At the r2SCAN level, cubic perovskite AgTaO3 shows a bulk modulus of 227 GPa.

At the HSE06+D3 level, C2H6N10O2 (space group P-1) (at 1.5 GPa) shows a calculated smallest direct gap of 4.550 eV.